Crystal & Symmetry & Case & Functional & Remark & Result \\
\hline
amorphous Ga-Zn oxide (Ga:Zn = 5:1) & - & Ga atom (neighbours O at 1.90, 1.91, 1.94 and 1.95 Å; nearest metal Ga at 2.66 Å; 2.36 Å from the defect) at an O vacancy (charge +1; the missing O was bonded to 3 Ga; nearest metals Ga at 1.9 Å, Ga at 2.1 Å, Ga at 2.4 Å, Ga at 2.4 Å and Ga at 3.2 Å) & HSE06 on r2SCAN geometries & not checked against measurements; a learned potential made the glass; this method's Ga and In couplings were 30 to 70% too small in two measured radicals; the isotropic part lacks core polarization; this form is never the stable one in HSE06 & Fermi contact term of the ⁶⁹Ga nucleus 995 MHz; principal value of A(⁶⁹Ga) with the smallest magnitude 947 MHz; principal value of A(⁶⁹Ga) with the second-largest magnitude 951 MHz; ⁶⁹Ga hyperfine coupling A$_{zz}$ (largest-magnitude principal value) 1088 MHz \\
O at the Ir/α-Al$_{2}$O$_{3}$ coincidence phase boundary, (111) plane of Ir against the Al-terminated (0001) plane of α-Al$_{2}$O$_{3}$ & - & A = 0.77 nm² per solute, coincidence lattice of 3:1 surface meshes, azimuthal rotation 30°, Al$_{2}$O$_{3}$ strained by -1.1% and -1.1% & PBEsol & the same calculation in r2SCAN missed its lab check; an idealized interface, with no sites tried inside the Al2O3; the cell's two interfaces act on each other across the thin layer & Rice-Wang change in work of separation per solute atom, solute on the Al$_{2}$O$_{3}$ fracture surface (negative if embrittling) 0.60 eV \\
amorphous 1:3:2 indium-gallium-zinc oxide & - & O atom (neighbours Ga at 1.82 Å (which has 4 O), Zn at 1.94 Å (4 O), Ga at 1.97 Å (4 O); 2.6 Å from the defect) at interstitial H (charge -1; as H on metal; nearest metals Ga at 1.6 Å, Zn at 1.8 Å, Ga at 3.0 Å, Ga at 3.3 Å and Zn at 3.4 Å) & r2SCAN & not checked against measurements; a learned potential made the glass; usually not the lowest form at this charge; without the cell's charged background, about 0.2 eV higher per unit of positive charge; with the core hole its sign may differ & initial-state O 1s core-level shift (CLS) from the mean O binding energy in the defect-free film -0.29 eV; initial-state O 1s core-level shift (CLS) from the same atom's binding energy in the pristine structure -0.55 eV \\
amorphous SiO$_{2}$ with 4.1 OH groups/nm² & - & S atom (in a molecule with no bond to the surface; bonded to H and C; accepting an H bond from O) of intact adsorbed EtSH, areal coverage of 0.69 per square nanometer & PBEsol ΔSCF on r2SCAN+rVV10 geometries & not checked against measurements; one small patch, and a learned potential made the glass; the surface is metastable, as it has a lower form & S 2p3/2 core-electron binding energy shift (ΔCEBE) relative to S bonded to H and C in the free ethanethiol molecule -0.13 eV \\
wurtzite AlN alloyed with Mg and Ta at 25% and 12.5% of the cation sites, respectively & - & (0001) growth plane, +2% biaxial strain, disorder represented by a single quasi-random Al$_{30}$Mg$_{12}$Ta$_{6}$N$_{48}$ supercell & PBEsol & not checked against measurements & ε$_{⊥}$(0) relative to c at fixed strain 9.80; static dielectric constant parallel to c at constant strain, ε$_{∥}$^S 13.52 \\
RuCl4/SiH4 process for Ru, RuCl4(g) + 2 SiH4(g) → Ru(s) + 2 SiCl2(g) + 4 H2(g) & - & - & RPBE//rev-vdW-DF2 & this method missed its lab check, putting depositions too far uphill & electronic reaction energy ΔE$_{r}$ -1.89 eV; Gibbs free energy of reaction at 200 °C and 1 bar partial pressure of each gas -3.86 eV; Gibbs free energy of reaction at 300 °C and 1 bar partial pressure of each gas -4.23 eV; Gibbs free energy of reaction at 400 °C and 1 bar partial pressure of each gas -4.60 eV \\
an isolated pair of neutral Ag and Hg atoms & - & lowest electronic state found, spin-unrestricted & scalar-relativistic ωB97M-V & unlike r2SCAN's & difference between the numbers of majority- and minority-spin electrons at 0.5 Å 3 \\
O vacancy in the vicinity of the a-Al$_{2}$O$_{3}$/a-ZrO$_{2}$ interface & - & 3.1 Å from interface 2 in a-Al$_{2}$O$_{3}$, coordinated by 3 Al & r2SCAN & one site in one model; shallow levels aren't counted; the defect moves or rebonds away from this site; a lower structure may be missing & equilibrium charge state for E$_{F}$ = E$_{VBM}$ of a-ZrO$_{2}$ 2 e; most stable charge state when E$_{F}$ lies at the CBM of a-ZrO$_{2}$ 0.00 e \\
β-Ga$_{2}$O$_{3}$ & C2/m & interstitial O next to Ti incorporated on the Ga sublattice, most stable geometry for each charge state & HSE06 & not checked against measurements & V$_{rel}$ (q = +1, E$_{F}$ = VBM) 7.8 Å³; defect relaxation volume in charge state +1 at E$_{F}$ = E$_{CBM}$ 15.2 Å³; dΔE_f/dε for (001) in-plane biaxial strain (positive in tension), q = +1, ε$_{F}$ = 0 at the VBM -110 meV/%; slope of defect formation energy vs. tensile strain, uniaxial stress along [100], charge +1, Fermi level at the valence band edge -4 meV/% \\
the gas-phase dissociative electron attachment e⁻ + InBr3(SMe2) → InBr3⁻ + Me2S & - & - & PBE0-D3(BJ)//ωB97X-D3(BJ) & not checked against measurements & thermochemical threshold at 0 K -1.32 eV \\
amorphous GaZnO_x (Ga/Zn = 2/1) & - & H atom (neighbours Ga at 1.58 Å (which has 3 O); nearest O at 2.62 and 2.75 Å) at an O vacancy holding one H (charge +1; as H on metal; the missing O was bonded to 2 Ga and 1 Zn; nearest metals Ga at 1.8 Å, Zn at 2.2 Å, Ga at 2.8 Å, Ga at 3.1 Å and Ga at 3.3 Å) & LAK on r2SCAN geometries & such values missed their lab check, which had only other elements; a learned potential made the glass & ²H quadrupolar coupling constant (C_Q) 0.074 MHz; quadrupole asymmetry parameter η 0.04 \\
single Ir adatom at an A-type step on Ir(111) with Cu in every other edge site & - & - & transition-state theory on RPBE with r2SCAN+rVV10's prefactor & the same calculation in r2SCAN+rVV10 missed its lab check on barriers; the added element's arrangement is assumed; the prefactor is assumed, and may be tenfold off & exchange-mediated step-descent rate per path, 25 °C 640000 s⁻¹; exchange-mediated step-descent rate per path, 100 °C 1.4e+07 s⁻¹; exchange-mediated step-descent rate per path, 250 °C 4.7e+08 s⁻¹; exchange-mediated step-descent rate per path, 400 °C 3.3e+09 s⁻¹ \\